DFT results

alpha-quartz silica (space group P3221), Mg substituting for Si adjacent to Mg substituting for Si, charge -2, atom: Mg with 5 O at 1.85 to 2.26 Å, part of the defect by HSE06 ΔSCF on r2SCAN geometries (remark: such values missed their lab check, which had only other elements; the frozen core may make Mg's shifts 10 to 20% too large) → Mg 2p core-level binding energy shift relative to substitutional Mg on the Si site in charge state -2 1.79 eV